DFT results

amorphous InGaZnO_x (In/Ga/Zn molar ratio 3/2/1), In atom (bonded to 6 O; 3.65 Å from the defect) (the higher in coupling of 2 such) at interstitial H (charge -1; as H on metal; nearest metals Ga at 1.6 Å, Ga at 2.9 Å, In at 3.0 Å, Zn at 3.5 Å and Ga at 3.5 Å)
functional: DFT-r2SCAN
remark: such values missed their lab check, which had only other elements; a learned potential made the glass; usually not the lowest form at this charge
¹¹⁵In quadrupolar coupling constant C_Q: 209 MHz
η (EFG): 0.62

amorphous InGaZnO_x (In/Ga/Zn molar ratio 1/4/1), In atom (bonded to 5 O; 3.93 Å from the defect) at an O vacancy (charge +2; the missing O was bonded to 2 Ga and 1 Zn; nearest metals Ga at 2.3 Å, Zn at 2.4 Å, Ga at 2.6 Å, Ga at 3.5 Å and Ga at 3.6 Å)
functional: HSE06 on r2SCAN geometries
remark: such values missed their lab check, which had only other elements; a learned potential made the glass
¹¹⁵In quadrupolar coupling constant C_Q: -230 MHz

indium zinc oxide (amorphous, 5 In per 1 Zn), In atom (bonded to 6 O at 2.04 to 2.49 Å), defect-free, melt-quenched sample 7
functional: r2SCAN with semicore states
remark: such values missed their lab check, which had only other elements; a learned potential made the glass
¹¹⁵In quadrupolar coupling constant C_Q: -302 MHz

amorphous In-Ga oxide (In:Ga = 1:1), In atom (bonded to 6 O; to 5 O without the defect; 2.67 Å from the defect) at interstitial H (charge +1; as a hydroxyl; nearest metals In at 2.7 Å, In at 2.7 Å, In at 2.8 Å, Ga at 3.0 Å and Ga at 3.4 Å)
functional: DFT-r2SCAN
remark: such values missed their lab check, which had only other elements; a learned potential made the glass
¹¹⁵In quadrupolar coupling constant C_Q: -274 MHz
η (EFG): 0.57

amorphous In-Zn oxide (In:Zn = 2:1), In atom (bonded to 5 O at 2.04 to 2.17 Å) (the lower in coupling of 2 such), defect-free, quenched sample 6
functional: r2SCAN with semicore states
remark: such values missed their lab check, which had only other elements; a learned potential made the glass
¹¹⁵In quadrupolar coupling constant C_Q: -216 MHz

amorphous InGaZnO_x (In/Ga/Zn molar ratio 2/1/3), In atom (bonded to 5 O; 2.83 Å from the defect) at interstitial H (charge -1; as a hydroxyl; nearest metals Zn at 2.4 Å, Zn at 2.5 Å, Ga at 2.5 Å, In at 2.8 Å and Ga at 3.0 Å)
functional: HSE06 on r2SCAN geometries
remark: such values missed their lab check, which had only other elements; a learned potential made the glass; metals trap two of the electrons, and in HSE06 such forms are almost never as stable as charge +1; includes a lasting rearrangement of the glass
¹¹⁵In quadrupolar coupling constant C_Q: 348 MHz

amorphous InGaZnO_x (In/Ga/Zn molar ratio 3/1/2), In atom (with a share of the trapped electrons; neighbours O at 2.15, 2.16, 2.22 and 2.22 Å; nearest metal In at 2.73 Å; 2.15 Å from the defect) at an O vacancy holding one H (charge -1; as H on metal; the missing O was bonded to 3 In and 1 Ga; nearest metals In at 2.0 Å, Ga at 2.1 Å, In at 2.2 Å, In at 2.2 Å and Zn at 3.3 Å)
functional: HSE06 on r2SCAN geometries
remark: such values missed their lab check, which had only other elements; a learned potential made the glass; it may ionize in a larger cell; metals trap two of the electrons, and in HSE06 such forms are almost never as stable as charge +1
¹¹⁵In quadrupolar coupling constant C_Q: -269 MHz
η (EFG): 0.56

amorphous InGaZnO_x (In/Ga/Zn molar ratio 5/1/3), In atom (bonded to 5 O; 2.58 Å from the defect) at interstitial H (charge +1; as a hydroxyl; nearest metals In at 2.6 Å, In at 2.6 Å, In at 2.7 Å, In at 2.7 Å and In at 2.8 Å)
functional: DFT-r2SCAN
remark: such values missed their lab check, which had only other elements; a learned potential made the glass
¹¹⁵In quadrupolar coupling constant C_Q: 156 MHz
η (EFG): 0.29

indium gallium oxide (amorphous, 3 In per 1 Ga), In atom (bonded to 5 O; 3.60 Å from the defect) at an O vacancy with one H 2.3 Å away (charge -1; as H on metal; the missing O was bonded to 3 In; the metals nearest to the vacant site are In at 1.3 Å, In at 2.0 Å, In at 2.5 Å, In at 3.7 Å and In at 3.8 Å)
functional: HSE06 on r2SCAN geometries
remark: such values missed their lab check, which had only other elements; a learned potential made the glass; the structure isn't a minimum in HSE06; it may ionize in a larger cell; metals trap two of the electrons, and in HSE06 such forms are almost never as stable as charge +1
¹¹⁵In quadrupolar coupling constant C_Q: -201 MHz

amorphous In₂O₃, In atom (bonded to 6 O; 2.78 Å from the defect) at an O vacancy (charge +2; the missing O was bonded to 4 In; nearest metals In at 2.2 Å, In at 2.6 Å, In at 2.7 Å, In at 2.8 Å and In at 3.6 Å)
functional: DFT-r2SCAN
remark: such values missed their lab check, which had only other elements; a learned potential made the glass; includes a lasting rearrangement of the glass
¹¹⁵In quadrupolar coupling constant C_Q: 183 MHz
η (EFG): 0.35

amorphous InGaZnO_x (In/Ga/Zn molar ratio 10/1/1), In atom (bonded to 6 O at 2.04 to 2.35 Å), defect-free, melt-quenched sample 6
functional: r2SCAN with semicore states
remark: such values missed their lab check, which had only other elements; a learned potential made the glass; the sign means little, as η is near 1
¹¹⁵In quadrupolar coupling constant C_Q: 289 MHz

amorphous InGaZnO_x (In/Ga/Zn molar ratio 3/1/1), In atom (bonded to 6 O; 2.32 Å from the defect) at interstitial H (charge +1; as a hydroxyl; nearest metals In at 2.3 Å, In at 2.6 Å, In at 2.7 Å, In at 2.9 Å and In at 3.3 Å)
functional: LAK on r2SCAN geometries
remark: such values missed their lab check, which had only other elements; a learned potential made the glass; includes a lasting rearrangement of the glass
¹¹⁵In quadrupolar coupling constant C_Q: -95 MHz

indium zinc oxide (amorphous, 1 In per 2 Zn), In atom (bonded to 5 O; 3.11 Å from the defect) at interstitial H (charge -1; as a hydroxyl; nearest metals Zn at 2.5 Å, In at 2.8 Å, Zn at 2.9 Å, Zn at 3.1 Å and In at 3.1 Å)
functional: LAK on r2SCAN geometries
remark: such values missed their lab check, which had only other elements; a learned potential made the glass; it may ionize in a larger cell; metals trap two of the electrons, and in HSE06 such forms are almost never as stable as charge +1
¹¹⁵In quadrupolar coupling constant C_Q: 80 MHz

indium gallium oxide (amorphous, 2 In per 1 Ga), In atom (bonded to 6 O; to 7 O without the defect; 2.16 Å from the defect) at an O vacancy (charge +2; the missing O was bonded to 2 In and 1 Ga; nearest metals Ga at 2.0 Å, In at 2.2 Å, In at 2.6 Å, In at 3.0 Å and Ga at 3.4 Å)
functional: LAK on r2SCAN geometries
remark: such values missed their lab check, which had only other elements; a learned potential made the glass
¹¹⁵In quadrupolar coupling constant C_Q: -183 MHz

amorphous InGaZnO_x (In/Ga/Zn molar ratio 5/1/6), In atom (bonded to 5 O; 3.64 Å from the defect) at interstitial H (charge +1; as a hydroxyl; nearest metals Zn at 2.4 Å, In at 2.5 Å, In at 2.6 Å, In at 2.7 Å and In at 3.0 Å)
functional: LAK on r2SCAN geometries
remark: such values missed their lab check, which had only other elements; a learned potential made the glass; the structure isn't a minimum in HSE06
¹¹⁵In quadrupolar coupling constant C_Q: 231 MHz

amorphous InGaZnO_x (In/Ga/Zn molar ratio 4/1/1), In atom (bonded to 5 O; to 6 O without the defect; 2.76 Å from the defect) at an O vacancy holding one H (charge +1; as H on metal; the missing O was bonded to 4 In; nearest metals In at 2.1 Å, In at 2.2 Å, In at 2.3 Å, In at 2.8 Å and In at 3.8 Å)
functional: LAK on r2SCAN geometries
remark: such values missed their lab check, which had only other elements; a learned potential made the glass
¹¹⁵In quadrupolar coupling constant C_Q: -188 MHz

amorphous InGaZnO_x (In/Ga/Zn molar ratio 1/2/1), In atom (neighbours O at 2.10, 2.12, 2.14, 2.22, 2.24 and 2.32 Å; nearest metal In at 3.07 Å; 2.73 Å from the defect) at interstitial H (charge +1; as a hydroxyl; nearest metals Zn at 2.4 Å, Ga at 2.4 Å, In at 2.6 Å, In at 2.6 Å and In at 2.7 Å)
functional: DFT-r2SCAN
remark: such values missed their lab check, which had only other elements; a learned potential made the glass; the sign means little, as η is near 1
¹¹⁵In quadrupolar coupling constant C_Q: 200 MHz
η (EFG): 0.97

indium zinc oxide (amorphous, 1 In per 5 Zn), In atom (bonded to 6 O; 3.93 Å from the defect) at interstitial H (charge -1; as a hydroxyl; nearest metals Zn at 2.5 Å, Zn at 2.5 Å, Zn at 2.5 Å, Zn at 2.6 Å and Zn at 3.1 Å)
functional: LAK on r2SCAN geometries
remark: such values missed their lab check, which had only other elements; a learned potential made the glass; it may ionize in a larger cell; metals trap two of the electrons, and in HSE06 such forms are almost never as stable as charge +1
¹¹⁵In quadrupolar coupling constant C_Q: 162 MHz

amorphous InGaZnO_x (In/Ga/Zn molar ratio 2/1/1), In atom (bonded to 6 O; 2.69 Å from the defect) at interstitial H (charge -1; as a hydroxyl; nearest metals Zn at 2.6 Å, Ga at 2.7 Å, In at 2.7 Å, In at 2.7 Å and Zn at 3.1 Å)
functional: HSE06 on r2SCAN geometries
remark: such values missed their lab check, which had only other elements; a learned potential made the glass; it may ionize in a larger cell; metals trap two of the electrons, and in HSE06 such forms are almost never as stable as charge +1
¹¹⁵In quadrupolar coupling constant C_Q: 210 MHz

amorphous InGaZnO₄, In atom (bonded to 5 O; 3.48 Å from the defect) at interstitial H (charge -1; as a hydroxyl; nearest metals Ga at 2.6 Å, Ga at 2.7 Å, In at 2.9 Å, Ga at 3.0 Å and Ga at 3.4 Å)
functional: HSE06 on r2SCAN geometries
remark: such values missed their lab check, which had only other elements; a learned potential made the glass; metals trap two of the electrons, and in HSE06 such forms are almost never as stable as charge +1; includes a lasting rearrangement of the glass
¹¹⁵In quadrupolar coupling constant C_Q: -154 MHz

amorphous InGaZnO_x (In/Ga/Zn molar ratio 2/3/1), In atom (bonded to 6 O; 2.58 Å from the defect) at interstitial H (charge -1; as a hydroxyl; nearest metals Ga at 2.4 Å, Ga at 2.5 Å, In at 2.6 Å, Ga at 2.8 Å and In at 3.2 Å)
functional: DFT-r2SCAN
remark: such values missed their lab check, which had only other elements; a learned potential made the glass; the structure isn't a minimum in HSE06; metals trap two of the electrons, and in HSE06 such forms are almost never as stable as charge +1
¹¹⁵In quadrupolar coupling constant C_Q: 131 MHz
η (EFG): 0.05

amorphous InGaZnO_x (In/Ga/Zn molar ratio 1/3/6), In atom (bonded to 6 O; 3.80 Å from the defect) at an O vacancy (charge 0; the missing O was bonded to 2 Ga and 1 Zn; nearest metals Ga at 1.0 Å, Ga at 2.0 Å, Zn at 2.4 Å, Zn at 3.1 Å and Zn at 3.6 Å)
functional: DFT-r2SCAN
remark: such values missed their lab check, which had only other elements; a learned potential made the glass
¹¹⁵In quadrupolar coupling constant C_Q: 221 MHz
η (EFG): 0.54

amorphous In-Ga-Zn oxide (In:Ga:Zn = 4:2:3), In atom (bonded to 5 O; to 6 O without the defect; 2.45 Å from the defect) at an O vacancy (charge +2; the missing O was bonded to 4 In; nearest metals In at 2.3 Å, In at 2.5 Å, In at 2.6 Å, Zn at 3.2 Å and In at 3.4 Å)
functional: HSE06 on r2SCAN geometries
remark: such values missed their lab check, which had only other elements; a learned potential made the glass
¹¹⁵In quadrupolar coupling constant C_Q: 242 MHz

indium zinc oxide (amorphous, 1 In per 1 Zn), In atom (bonded to 6 O; 3.99 Å from the defect) at interstitial H (charge -1; as a hydroxyl; nearest metals Zn at 2.5 Å, Zn at 2.5 Å, In at 2.6 Å, In at 2.9 Å and In at 3.1 Å)
functional: HSE06 on r2SCAN geometries
remark: such values missed their lab check, which had only other elements; a learned potential made the glass; it may ionize in a larger cell; metals trap two of the electrons, and in HSE06 such forms are almost never as stable as charge +1; includes a lasting rearrangement of the glass
¹¹⁵In quadrupolar coupling constant C_Q: 221 MHz

amorphous In-Ga-Zn oxide (In:Ga:Zn = 2:1:2), In atom (bonded to 6 O; to 5 O without the defect; 2.70 Å from the defect) at interstitial H (charge -1; as a hydroxyl; nearest metals Zn at 2.6 Å, Zn at 2.7 Å, In at 2.7 Å, Ga at 3.0 Å and Zn at 3.2 Å)
functional: LAK on r2SCAN geometries
remark: such values missed their lab check, which had only other elements; a learned potential made the glass; it may ionize in a larger cell; metals trap two of the electrons, and in HSE06 such forms are almost never as stable as charge +1; includes a lasting rearrangement of the glass
¹¹⁵In quadrupolar coupling constant C_Q: -235 MHz

indium gallium oxide (amorphous, 1 In per 2 Ga), In atom (bonded to 6 O; to 5 O without the defect; 3.48 Å from the defect) at an O vacancy (charge +2; the missing O was bonded to 2 In and 2 Ga; nearest metals In at 2.0 Å, Ga at 2.3 Å, Ga at 2.4 Å, In at 2.5 Å and In at 3.5 Å)
functional: LAK on r2SCAN geometries
remark: such values missed their lab check, which had only other elements; a learned potential made the glass; the sign means little, as η is near 1
¹¹⁵In quadrupolar coupling constant C_Q: -166 MHz

amorphous InGaZnO_x (In/Ga/Zn molar ratio 1/1/2), In atom (bonded to 6 O at 2.12 to 2.39 Å), defect-free, melt-quenched sample 8
functional: LAK on r2SCAN geometries
remark: such values missed their lab check, which had only other elements; a learned potential made the glass
¹¹⁵In quadrupolar coupling constant C_Q: 174 MHz

indium zinc oxide (amorphous, 1 In per 3 Zn), In atom (with a share of the trapped electrons; neighbours O at 2.12, 2.17, 2.27 and 2.31 Å; nearest metal Zn at 2.85 Å; 1.68 Å from the defect) at an O vacancy (charge 0; the missing O was bonded to 1 In and 3 Zn; nearest metals In at 1.7 Å, Zn at 1.8 Å, Zn at 2.1 Å, Zn at 2.5 Å and In at 3.3 Å)
functional: LAK on r2SCAN geometries
remark: such values missed their lab check, which had only other elements; a learned potential made the glass; it may ionize in a larger cell; the sign means little, as η is near 1
¹¹⁵In quadrupolar coupling constant C_Q: -236 MHz
η (EFG): 0.88